Computed values

Calculations on SiBr3I adspecies on the Si termination of Mo5Si3(110) with optB88-vdW//rev-vdW-DF2 (remark: the same calculation in rev-vdW-DF2 missed its lab check on binding energies) yield a Gibbs adsorption energy within the harmonic approximation at 200 °C and 10 Pa of 0.47 eV, a Gibbs adsorption energy within the harmonic approximation at 300 °C and 10 Pa of 0.74 eV and a Gibbs adsorption energy within the harmonic approximation at 400 °C and 10 Pa of 1.00 eV.
With optB88-vdW//rev-vdW-DF2, we obtain for C6H6 adsorbed on Si/Ti-terminated Ti5Si3(0001) (remark: the same calculation in rev-vdW-DF2 missed its lab check on binding energies; the program warned about an electronic state) a Gibbs adsorption energy within the harmonic approximation at 200 °C and 10 Pa of -0.59 eV, a Gibbs adsorption energy within the harmonic approximation at 300 °C and 10 Pa of -0.33 eV and a Gibbs adsorption energy within the harmonic approximation at 400 °C and 10 Pa of -0.08 eV.
Calculations on C2H2 adsorbed on Al/Cu-terminated η2-CuAl(001) (axes b < c < a) with rev-vdW-DF2 (remark: this method missed its lab check on binding energies) yield a Gibbs adsorption energy within the harmonic approximation at 200 °C and 10 Pa of -0.84 eV, a Gibbs adsorption energy within the harmonic approximation at 300 °C and 10 Pa of -0.59 eV and a Gibbs adsorption energy within the harmonic approximation at 400 °C and 10 Pa of -0.34 eV.
Calculations on NO adspecies on the Al termination of Ni2Al3(10-11) with r2SCAN+rVV10//rev-vdW-DF2 (remark: the same calculation in rev-vdW-DF2 missed its lab check on binding energies) yield a Gibbs adsorption energy within the harmonic approximation at 200 °C and 10 Pa of -3.11 eV, a Gibbs adsorption energy within the harmonic approximation at 300 °C and 10 Pa of -2.85 eV and a Gibbs adsorption energy within the harmonic approximation at 400 °C and 10 Pa of -2.59 eV.
Calculations on Rh(acac)3* on the Rh(100) surface (acac: acetylacetonate) with optB88-vdW//rev-vdW-DF2 (remark: the same calculation in rev-vdW-DF2 missed its lab check on binding energies) yield a Gibbs adsorption energy within the harmonic approximation at 200 °C and 10 Pa of -1.27 eV, a Gibbs adsorption energy within the harmonic approximation at 300 °C and 10 Pa of -0.90 eV and a Gibbs adsorption energy within the harmonic approximation at 400 °C and 10 Pa of -0.53 eV.
With RPBE//rev-vdW-DF2, we obtain for AlH2(CH3O) on Al-terminated D0₂₃-ZrAl3(110) (remark: the same calculation in rev-vdW-DF2 missed its lab check on binding energies) a Gibbs adsorption energy within the harmonic approximation at 200 °C and 10 Pa of -0.52 eV, a Gibbs adsorption energy within the harmonic approximation at 300 °C and 10 Pa of -0.25 eV and a Gibbs adsorption energy within the harmonic approximation at 400 °C and 10 Pa of 0.02 eV.
Calculations on CH3Cl adspecies on the Al termination of NiAl(100) with optB88-vdW//rev-vdW-DF2 (remark: the same calculation in rev-vdW-DF2 missed its lab check on binding energies) yield a Gibbs adsorption energy within the harmonic approximation at 200 °C and 10 Pa of 0.56 eV, a Gibbs adsorption energy within the harmonic approximation at 300 °C and 10 Pa of 0.77 eV and a Gibbs adsorption energy within the harmonic approximation at 400 °C and 10 Pa of 0.98 eV.